{"compound": "V6Cr7", "space_group": "R-3m", "system": "Mo substituting for V (15-fold site), 1 in 24", "method": "optB88-vdW", "remark": "doubtful: it includes the strain energy of another functional's geometry", "substitution energy E_sub [eV]": -0.1}
{"compound": "hexagonal O2Si", "space_group": "P6322, no. 182", "experiment": "O2Si (amorphous, fused silica): band gap 8.9 eV", "method": "DFT-LDA", "computed largest energy gap near the Fermi level [eV]": 5.371, "computed electronic gap between occupied and empty levels [eV]": 5.371}
{"compound": "orthorhombic Cs2GaLi3O4", "space_group": "Ibam, no. 72", "system": "nickel replacing lithium (Ni_{Li}) (site 2 of 2), substitution level 1/12", "method": "r2SCAN+rVV10", "substitution energy E_sub [eV]": 3.5}
{"compound": "Sb4Se3Te3", "system": "tin replacing antimony (Sn_{Sb}) (site 1 of 4) in a sheet, 12.5% Sn doping", "method": "r2SCAN meta-GGA", "remark": "doubtful", "workfunction [eV]": 5.2}